formula & space group & theory & E$_{g}$^dir − E$_{g}$ (DD-r2SCANH) [eV] \\
\hline
hexagonal lithium barium fluoride & No. 194 & DD-r2SCANH with spin-orbit coupling & 0.08 \\
monoclinic Rb$_{3}$As$_{7}$ & No. 8 & DD-r2SCANH with spin-orbit coupling & 0.09 \\
Hf4Ta2O13 & C2 & DD-r2SCANH with spin-orbit coupling & 0.11 \\
orthorhombic Bi$_{2}$TeO$_{6}$ & No. 64 & DD-r2SCANH with spin-orbit coupling & 0.03 \\